- PbVO2H (space group P4/mmm): HSE06 (remark: not the ground state) net spin moment 0.40 Bohr magnetons per atom
- MnCuFe2Pt2Ni6 (space group I4mm): PBEsol net spin moment 1.06 Bohr magnetons per atom
- monoclinic Pb₂VCl₆ (space group C2/m): rVV10 net spin moment 0.33 Bohr magnetons per atom
- CrSbF6 (space group R-3), +4.5% shear strain between [1-100] and [0001]: PBEsol+SOC net spin moment 0.37 Bohr magnetons per atom
- tetragonal MoCs₂OBr₅ (space group I4mm), +3% (001) biaxial strain: mTASK net spin moment 0.11 Bohr magnetons per atom
- rhombohedral Fe₂LiIO₆ (space group R3), in the unit cell of LiNi₂IO₆: WC net spin moment 0.00 Bohr magnetons per atom
- Sr2CoO2Cl2 (space group I4/mmm): r2SCAN-L net spin moment 0.36 Bohr magnetons per atom
- monoclinic AgCo₂Zr₂ (space group C2/m): LDA net spin moment 0.12 Bohr magnetons per atom
- tetragonal Al₃CoRh₂ (space group P4/mmm): LDA net spin moment 0.00 Bohr magnetons per atom
- MoMn2Al (space group Fm-3m), -3% biaxial strain in the (001) plane: LDA (VWN) net spin moment 0.26 Bohr magnetons per atom
- L12 Pt₃V, uniaxial strain ε = -3% along [001]: r2SCAN net spin moment 0.34 Bohr magnetons per atom [measured: unstrained Pt3V (Cu3Au type, Pm-3m): saturation moment per atom = 0.0253 μB (atomically ordered)]
- LiSrCuF6 (space group P312): r2SCAN net spin moment 0.22 Bohr magnetons per atom